First-principles data

Q: What does RPBE on rescaled rev-vdW-DF2 geometries give for F at a subsurface interstitial site of the Ni/Si-terminated NiSi(010) surface (b shortest, c longest (b < a < c), F layer of 10.4 nm⁻², 6 per cell, least tightly bound atom in the most stable site between 2.15 and 4.3 Å below the surface, with the others still on the surface) (remark: the same calculation in rev-vdW-DF2 missed its lab check on pure metals; a whole plane shifted sideways, so it may depend on the slab's size; metastable, as a structure with a displaced host atom lies lower; reference state: metastable, as a structure with a displaced host atom lies lower)?
A: The energy with respect to surface-adsorbed F is 3.68 eV.